Compound, Space group, Functional, Remark, Result
Au1 Cs2 F6 K1, I4/mmm, HSE, -, theoretical least direct gap 3.13 eV
BaCd(SO4)2, P321, HSE, -, theoretical least direct gap 6.42 eV; density 4.02 g/cm³; energy above competing phases 16 meV/atom
Al2 Be2 O5, C2/m, GGA-PBE, -, theoretical least direct gap 5.95 eV
Rb3 Ta1 Te4, I-43m, HSE, -, theoretical least direct gap 2.02 eV
Li3 Nb1 S4, I-43m, GGA-PBE, -, theoretical least direct gap 1.61 eV
Ag1 F4 Tm1, Pmn2_1, HSE, 4f levels left out, theoretical least direct gap 4.46 eV